Simulation summary

Ru3Mo2Co [P-6m2, No. 187] by r2SCAN meta-GGA -> D_calc 11.03 g/cc, mean distance to the closest neighbouring atom 2.642 angstrom, lattice parameter a 2.733 angstrom, lattice parameter c 12.90 angstrom, ⟨d⟩ from the Co site to its 12 NNs 2.658 angstrom
Ti2LuYO6 [P-3m1, No. 164] by r2SCAN meta-GGA -> D_calc 6.032 g/cc, mean distance to the closest neighbouring atom 2.042 angstrom, lattice parameter a 3.467 angstrom, lattice parameter c 12.05 angstrom, ⟨d⟩ from the Ti site to its 5 NNs 1.996 angstrom
CaKSbBr2Cl4 [C2, No. 5] by HSE06 hybrid DFT -> D_calc 2.688 g/cc, mean distance to the closest neighbouring atom 2.767 angstrom, lattice parameter a 7.203 angstrom, b-axis lattice constant 12.34 angstrom, lattice parameter c 6.993 angstrom, lattice parameter β (conventional cell) 92.86 deg
Cu2LuMg [Fm-3m, No. 225] by DFT (PBEsol) -> D_calc 8.045 g/cc, mean distance to the closest neighbouring atom 2.797 angstrom, lattice parameter a 6.459 angstrom, ⟨d⟩ from the Lu site to its 8 NNs 2.797 angstrom
Ba3Cd4Ge2 [C2/m] by r2SCAN meta-GGA -> D_calc 5.888 g/cc, mean distance to the closest neighbouring atom 3.028 angstrom, lattice parameter a 12.59 angstrom, b-axis lattice constant 4.805 angstrom, lattice parameter c 9.686 angstrom, lattice parameter β (conventional cell) 104.2 deg
C14H12F4Br2N2 [P21/c, No. 14] by HSE06+D3 -> D_calc 1.923 g/cc, mean distance to the closest neighbouring atom 1.253 angstrom, lattice parameter a 10.75 angstrom, b-axis lattice constant 5.498 angstrom, average first-shell bond length around the Br site 1.866 angstrom
Hf3Ru4Sb [R-3m] by r2SCAN meta-GGA -> D_calc 13.24 g/cc, mean distance to the closest neighbouring atom 2.770 angstrom, lattice parameter a 4.536 angstrom, ⟨d⟩ from the Hf site to its 8 NNs 2.782 angstrom
ScAgS2O8 [C2/m, No. 12] by r2SCAN meta-GGA -> D_calc 3.495 g/cc, mean distance to the closest neighbouring atom 1.588 angstrom, lattice parameter a 8.397 angstrom, b-axis lattice constant 5.347 angstrom, lattice parameter c 7.310 angstrom, lattice parameter β (conventional cell) 92.79 deg